| Compound | Method | Result |
|---|---|---|
| CCCHCHCCHO adsorbed on Mo(111) | rev-vdW-DF2 | minimum adsorbate–surface C–Mo distance 2.14 angstrom; minimum adsorbate–surface O–Mo distance 2.07 angstrom; d_max(C-C) within the adsorbate 1.49 angstrom; d_C–O of the adsorbed species 1.43 angstrom |
| adsorbed HCHO on β-phase Mo2N(001) with a mixed Mo–N termination | rev-vdW-DF2 | minimum adsorbate–surface C–Mo distance 2.25 angstrom; minimum adsorbate–surface H–Mo distance 2.10 angstrom; minimum adsorbate–surface O–Mo distance 2.15 angstrom; longest carbon-hydrogen bond length in the adsorbate 1.16 angstrom; d_C–O of the adsorbed species 1.41 angstrom |